Within PBE+D3(BJ), a neutral missing Se atom (site 4 of 4) in TaNbW<sub>2</sub>Se<sub>8</sub> (P-6m2, No. 187) (36 atoms per supercell, pure elements as reference) is found to have an E<sub>f</sub> of 3.11 eV.
Within GGA-PBEsol, a neutral W-on-Te antisite in a sheet of WSeTe (supercell of 36 atoms at an in-plane biaxial strain of +1.2%, chemical potentials of the pure elements) is found to have an E<sub>f</sub> of 5.31 eV.
Within MACE-MPA-0 (machine-learned potential), a neutral native O interstitial in rutile SnO<sub>2</sub> (P4<sub>2</sub>/mnm, No. 136) (24-atom simulation cell, O-rich chemical potentials) is found to have an E<sub>f</sub> of 2.33 eV.
Within MACE-MPA-0 (machine-learned potential), a neutral native Cd interstitial in MgCdZnO<sub>3</sub> (Cm, No. 8) (36 atoms per supercell, pure elements as reference) is found to have an E<sub>f</sub> of 2.61 eV.
A neutral N vacancy in Ge3N4 (I-43d) (28-atom cell, N-rich) was studied in PBE+D3(BJ) (remark: doubtful), where its E<sub>f</sub> equals 2.47 eV.
A neutral missing Co atom in Co<sub>2</sub>FeSi (Fm-3m, No. 225) (32 atoms per supercell, pure elements as reference) was studied in MACE-MPA-0 (machine-learned potential), where its E<sub>f</sub> equals 0.97 eV.
Within GGA-PBEsol, a neutral Pt-on-Zn antisite in PtZnGa<sub>2</sub>Al<sub>2</sub> (R3m, No. 160) (24 atoms per supercell, pure elements as reference) is found to have an E<sub>f</sub> of -2.42 eV.
Within MACE-MPA-0 (machine-learned potential), a neutral missing Sc atom in ScNi<sub>2</sub>Si<sub>2</sub> (I4/mmm, No. 139) (25 atoms per supercell, pure elements as reference) is found to have an E<sub>f</sub> of 3.77 eV.
A neutral missing Al atom (site 1 of 2) in ordered In<sub>0.4</sub>Al<sub>0.6</sub>P (Cm, No. 8) (30 atoms per supercell, pure elements as reference) was studied in GGA-PBEsol, where its E<sub>f</sub> equals 5.02 eV.
Within LDA, a neutral S-on-Se antisite (site 2 of 2) in a sheet of Mo<sub>3</sub>S<sub>4</sub>Se<sub>2</sub> (27 atoms per supercell, pure elements as reference) (remark: doubtful: it includes the strain energy of another functional's geometry) is found to have an E<sub>f</sub> of -0.59 eV.
Within LDA, a neutral Si-on-W antisite (next to 2 Ge and 8 Si) in ordered WGe<sub>0.75</sub>Si<sub>1.25</sub> (Amm2, No. 38) (24 atoms per supercell, pure elements as reference) (remark: doubtful: it includes the strain energy of another functional's geometry) is found to have an E<sub>f</sub> of 4.17 eV.
Within PET-OMAD-S (machine-learned potential), a neutral Se-site vacancy in monoclinic Hf2 S1 Se1 Te2 (Cm, monoclinic) (36-atom supercell, referenced to the pure elements) (remark: doubtful: it includes the strain energy of another functional's geometry) is found to have an E<sub>f</sub> of 2.66 eV.
A neutral missing Si atom (next to 1 Ni and 3 Ru) in Mo<sub>3</sub>RuNi<sub>2</sub>Si<sub>3</sub> (P3m1, No. 156) (36 atoms per supercell, pure elements as reference) was studied in GGA-PBE, where its E<sub>f</sub> equals 1.82 eV.
A neutral missing C atom (next to 1 Nb, 1 Ta and 4 Ti) in TiTaNbC<sub>3</sub> (I4mm, No. 107) (30 atoms per supercell, pure elements as reference) was studied in r²SCAN, where its E<sub>f</sub> equals 0.93 eV.
A neutral missing N atom (site 2 of 2) in β-V<sub>2</sub>N (P-31m, No. 162) (27-atom simulation cell, N-rich chemical potentials) was studied in MACE-MPA-0 (machine-learned potential), where its E<sub>f</sub> equals 3.11 eV.
Within GGA-PBE, a neutral N vacancy (site 3 of 4) in In2GaAlN4 (Pm) (32-atom cell, from the pure elements) is found to have an E<sub>f</sub> of 2.30 eV.
A neutral missing S atom (next to 1 Pt and 2 Sn) in SnPtS<sub>2</sub>Se<sub>2</sub> (Pm, No. 6) (24 atoms per supercell, pure elements as reference) was studied in r2SCAN+rVV10, where its E<sub>f</sub> equals 2.09 eV.
Within PET-MAD-S 1.6 (machine-learned potential), a neutral N interstitial in SrCa3Pb12 (Im-3m) (32-atom cell, from the pure elements) is found to have an E<sub>f</sub> of 2.79 eV.
A neutral missing Se atom (site 3 of 3) in WMoSSe<sub>3</sub> (Pmn2<sub>1</sub>, No. 31) (24 atoms per supercell, pure elements as reference) was studied in LDA (remark: doubtful: it includes the strain energy of another functional's geometry), where its E<sub>f</sub> equals 3.47 eV.
Within GGA-PBEsol, a neutral Cu-on-Pt antisite in L11 PtCu (R-3m, No. 166) (32-atom simulation cell, Cu-rich chemical potentials) (remark: doubtful: it includes the strain energy of another functional's geometry) is found to have an E<sub>f</sub> of 0.22 eV.
Within GGA-PBE, a neutral missing Cd atom in ordered Cd<sub>0.5</sub>Zn<sub>0.5</sub>O (Pmm2, No. 25) (32-atom supercell, +1% in-plane biaxial strain, (100)-oriented in the ordered crystal's frame, pure-element reservoirs) is found to have an E<sub>f</sub> of 4.39 eV.
A neutral missing Pt atom in SrPtAs (P6<sub>3</sub>/mmc, No. 194) (24 atoms per supercell, pure elements as reference) was studied in GGA-PBE, where its E<sub>f</sub> equals 1.16 eV.
A neutral He interstitial defect in HfZrCN (R3m, No. 160) (28 atoms per supercell, pure elements as reference) was studied in PET-OMat-S (machine-learned potential), where its E<sub>f</sub> equals 2.57 eV.
Within GGA-PBE, a neutral B interstitial defect in NaIn<sub>2</sub> (P6/mmm, No. 191) (36-atom simulation cell, Na-rich chemical potentials) (remark: doubtful) is found to have an E<sub>f</sub> of 2.28 eV.